| Crystal | Symmetry | Method | Result |
|---|---|---|---|
| V2Tl2O7 | P21/c, #14 | r2SCAN+U | density 5.45 g/cm³; energy above competing phases 0 meV/atom |
| IrSrO3 | Pnma, #62 | r²SCAN | density 7.99 g/cm³; energy above competing phases 53 meV/atom; cohesive energy 5.28 eV/atom; states at Fermi level 0.38 per eV per atom |
| Mg7Ca8Ba8SiP16 | Pm, #6 | LAK | density 3.27 g/cm³; energy above competing phases 62 meV/atom; states at Fermi level 0.15 per eV per atom |
| Be5O4Te | P-421m | r²SCAN | density 3.74 g/cm³; cohesive energy 5.55 eV/atom |